First-principles data

- NaTaO2 (space group P63/mmc): HSE06 calculated smallest direct gap 2.527 eV
- Ba₂AuO₂Br (space group R3̄m): BEEF-vdW calculated smallest direct gap 2.617 eV
- CSi₅ (space group C222), +4.5% biaxial strain in (010), no Poisson relaxation: HSE06 calculated smallest direct gap 0.629 eV
- C₁₆H₄Cl₄N₄ (space group P1̄), +1% biaxial strain in (010), no Poisson relaxation: HSE06+D3(BJ) calculated smallest direct gap 2.304 eV
- SbPOCl₈ (space group Pnma): r2SCAN+D3(BJ) calculated smallest direct gap 2.361 eV
- ordered AlAs₀.₈Sb₀.₂ (space group Imm2), under biaxial strain of +2.4% in the (001) plane: vdW-DF-cx calculated smallest direct gap 1.020 eV
- PbFI, two-dimensional crystal, uniaxial strain εyy = +2%, y in-plane and ⊥ shortest lattice vector: HSE06 calculated smallest direct gap 3.575 eV, ΔE vs. the undeformed cell 1.329 meV atom⁻¹, σ2D (uniaxial, tensile positive) 0.945 N/m
- ordered Ga₀.₅Al₀.₅P₀.₅As₀.₅ (space group P3m1), under biaxial strain of +1.5% in the (0001) plane: QSGW calculated smallest direct gap 2.253 eV
- C2H8IN (space group C2/m), at 3 GPa: rVV10 calculated smallest direct gap 4.496 eV
- CsRbNaAs (space group P63mc), at 2 GPa: r2SCAN+D3(BJ)-ATM calculated smallest direct gap 0.886 eV
- C₅N₄ (space group R3c): GLLB-SC calculated smallest direct gap 9.004 eV
- BaCdAsF (space group P4/nmm), [001] axis strained uniaxially by -1.5%: DD-RSH-CAM calculated smallest direct gap 1.840 eV
- CO₂ (space group Cmce): M06-HF calculated smallest direct gap 15.69 eV, median photon energy of the optical transitions 20.04 eV
- HP3-SiS₂: DD-PBE0 calculated smallest direct gap 4.847 eV
- Na₂La₂SbCl₅ (space group I4/mmm), at p = 0.5 GPa: GW (G0W0 from r2SCAN) calculated smallest direct gap 0.504 eV
- BaCaAsH (space group P63mc): HSE06 calculated smallest direct gap 2.426 eV